Calculations on the reaction TiCpCl3* → Ti(cyclo[CCHCHCHCH])Cl3* + H* on Si-terminated C54-TiSi2(111) precovered with 5.1 I per nm² (1.36 nm² cell) with harmonic transition-state theory on optB88-vdW//rev-vdW-DF2 (remark: the same calculation in rev-vdW-DF2 missed its lab check on clean surfaces' barriers; the barrier may be too high, as the path starts above the reactants' lowest state; the surface itself rearranges; the layer rearranges into a higher form than its reference, and a lower one may exist; may be too fast, as any rise to the separated fragments isn't counted) yield a log10 kf(200 °C) in s⁻¹ of -4.5, a log10 kf(300 °C) in s⁻¹ of -1.6, a log10 kf(400 °C) in s⁻¹ of 0.4 and a base-10 logarithm of the reaction probability per incident gas molecule at 300 °C, if not blocked by the layer of -12.7. With r2SCAN-D4//ωB97X-D3(BJ), we obtain for the reaction of SiH₂Cl₂ with PH₃ to form PH₂SiHCl₂ and H₂ in the gas phase an enthalpy of reaction at 298 K of -17.4 kJ/mol. With r2SCAN with HSE06 band edges, we obtain for a cerium substitutional on titanium in rhombohedral BaTiO₃ (remark: not checked against measurements) an only stable charge state of 0.00 e. With PBEsol, we obtain for the band of the O-H stretch of weakly hydrogen-bonded OH bonded to Al (4 modes per cell) at the reacting site before the step O-H* + MoO2Cl2 → O-MoO2Cl* + HCl on AlN(101̄0) with OH and H coadsorbed one per site on all first-layer Al and N atoms respectively (0.9 nm² supercell) (remark: not checked against measurements) an IR intensity per cell with the field normal to the surface of 49 km/mol.